Computed values

ScPd$_3$ [No. 221], at the lattice parameters of LaPd$_3$ / revPBE (remark: doubtful) / DOS within ~0.2 eV of E$_F$ 0.603 states/eV per atom
GeSb2STe3, sheet / DFT (PBEsol) (remark: doubtful) / CBM depth below vacuum 4.26 eV
wurtzite MgO [P63mc] / DFT-LDA / calculated band gap E$_g$ 3.40 eV; vs experiment: MgO (rocksalt, Fm-3m): band gap 7.5 eV (direct)
ScH$_2$F [No. 123] / DFT (PBE) / formation enthalpy -1.53 eV atom⁻¹
Mg$_2$InGa$_3$O$_8$ [No. 166], (0001) in-plane biaxial strain of +0.8% / MACE-MPA-0 (machine-learned potential) / E$_{strained}$ − E$_{unstrained}$ 1.395 meV per atom / average of the two in-plane principal stresses (tension taken as positive) 2.430 GPa
ZrRuPtSi$_2$ [No. 119] / PET-OMat-S (machine-learned potential) / G$_{VRH}$ 85.18 GPa / Young's modulus (Voigt–Reuss–Hill average) 221.8 GPa / single-crystal elastic constant C11 290.8 GPa / single-crystal elastic constant C12 157.9 GPa / single-crystal elastic constant C13 112.0 GPa / single-crystal elastic constant C33 331.6 GPa
PbZrO3 [P4mm] / DFT-LDA / calculated direct gap E$_g$,dir 2.610 eV
ilmenite cadmium metastannate [No. 148] / DFT (PBEsol) / calculated band gap E$_g$ 1.04 eV; vs experiment: band gap 3.07 eV (ilmenite)
PbCdS$_2$ [No. 123] / DFT (PBE) / lattice parameter a 4.077 Å / lattice constant c 5.759 Å / mass density 6.658 g cm⁻³ / mean nearest-neighbour distance 2.879 Å / shortest Cd–X distance (X in the first shell) 2.879 Å / longest center-to-vertex distance in the Cd coordination polyhedron 2.883 Å
Ag3Cu2NiSn2 [Pm], +4.5% biaxial strain in the (001) plane / DFT (PBE) / DOS within ~0.2 eV of E$_F$ 0.371 states/eV per atom
Cd$_2$GaTaP$_4$ [No. 25], at the lattice parameters of Cd$_2$GaTaAs$_4$ / DFT (PBEsol) / mean nearest-neighbour distance 2.456 Å / average distance from the P site to its 4 nearest neighbors 2.555 Å
Cd$_4$Se$_2$STe [No. 25], +3% strain applied along the [100] axis / r2SCAN meta-GGA / calculated band gap E$_g$ 0.95 eV
L12 Ag$_3$In / SevenNet-l3i5 (machine-learned potential) (remark: without LO-TO splitting) / highest phonon wavenumber at q = 0 (without LO–TO splitting) 126 cm^-1
ordered Mg$_{0.5}$Hg$_{0.5}$S [No. 115] / PET-OMat-S (machine-learned potential) / single-crystal elastic constant C44 25.70 GPa
SnSi5 [P3m1] / DFT-LDA / single-crystal elastic constant C44 45.16 GPa / ν$_{VRH}$ 0.265 / H$_V$ (empirical estimate) 6.895 GPa / isotropic aggregate V$_P$ 6.586 km/s / v$_t$ (polycrystal) 3.722 km/s / Θ$_D$ (elastic) 441.5 K
cubic lead hafnium oxide / DFT (PBEsol) / m$_e$* 0.26 m_e